DFT results

gaseous Sn(NEtMe)3, name: tris(ethylmethylamido)tin / PBE0-D3(BJ)//ωB97X-D3(BJ) (remark: not checked against measurements; the ion is at best metastable) / AIE 6.09 eV
*TiF4 + *AlI2 → *AlFI2 + *TiF3 on Al-terminated Al3Ti(110) / RPBE//rev-vdW-DF2 / barrier height from the separately adsorbed reactants 0.68 eV